We ran r²SCAN+rVV10 on tetragonal MgAl2Te4 (I-42m) (T/K = 600) and found that its size of cubic forces relative to harmonic forces in per cent for classical thermal motion is 27, its 4ph percentage of the scattering rate of heat-carrying modes is 18 and its percentage contribution of tunneling to thermal conductivity is 3.